compound	symmetry	case	functional	remark	result
AuAg	R-3m	-	PBEsol	-	density of states N(E) averaged over approximately EF ± 0.2 eV 0.278 states/eV per atom; avg. Fermi velocity vF 13.59 10⁵ m/s
Mn2CoNi (1 1 0) surface	#123	6.1 Å slab	PBEsol	-	mean nearest-neighbour (NN) spacing 2.397 Å; slab thickness d between the centres of the outermost atoms 4.084 Å; minimum atomic pair distance r_min 2.318 Å
Cu2MnGaTe4	#82	Sn_{Ga} center, sublattice concentration 1/4	PBE	-	density of states N(E) averaged over approximately EF ± 0.4 eV 0.281 states/eV per atom; DOS spin polarization near EF 64.95 %; total spin magnetic moment of the cell 16.97 μ_B; highest spin magnetic moment among all atomic sites 3.879 μ_B
Ba2TiPbO6	#99	-	r²SCAN	-	calculated energy band gap 1.44 eV
Ba3Mn2O8	#166	Fe_{Mn} center, sublattice concentration 1/4	PBEsol	-	lattice parameter along the a axis 5.652 Å; c-axis length 21.29 Å; doped-site bond distance d_avg, averaged over the 4 nearest neighbours 1.717 Å; volumetric strain based on volume per atom -0.028 %
IrPdGe	#129	Pb_{Ge} center, sublattice concentration 1/8	TPSS	doubtful: it includes the strain energy of another functional's geometry	substitution energy 1.58 eV
ordered Ta0.5Nb0.5As0.5P0.5	#44	-	PBEsol	-	density of states N(E) averaged over approximately EF ± 0.4 eV 0.234 states/eV per atom
hexagonal VSi2 (0001) surface	-	4.2 Å slab	PBE	-	density of states N(E) averaged over approximately EF ± 0.2 eV 0.809 states/eV per atom
BeSnAs2 (11-20) surface	#160	3.9 Å slab	LDA	-	calculated energy band gap 0.71 eV
LiAg2Br3	#65	-	PBEsol	-	lowest zone-center optical phonon frequency (negative if imaginary) 27.16 cm^-1
InSbSeSTe	-	free-standing 2D crystal	PET-MAD-S 1.6 (machine-learned potential)	doubtful: the cell and its end members may not have kept one structure	enthalpy of mixing from the two-dimensional end members InSbSe2Te and InSbS2Te of the same structure type 1.859 meV/atom
B4PN3	#215	-	GFN1-xTB (tight binding)	doubtful	electron band mass 0.51 m0